Computed values

r2SCAN+rVV10 gives a CrO2(101)/Mg4Ta2O9(0001) junction a shortest distance across the interface of 2.00 angstrom and an interface dipole potential step ΔV of 0.404 eV.
r2SCAN+rVV10 gives a MgTi2O5(001)/Si(111) junction, lattice match 2 a shortest distance across the interface of 1.69 angstrom.
r2SCAN+rVV10 predicts that R-3m KErS2(10-14) on P3221 SiO2(10-10) has a shortest distance across the interface of 2.04 angstrom.
r2SCAN+rVV10 gives Pbam Y4C5(110) on I4/mmm CaO2(001) a shortest distance across the interface of 2.09 angstrom and an interface dipole potential step ΔV of -0.721 eV.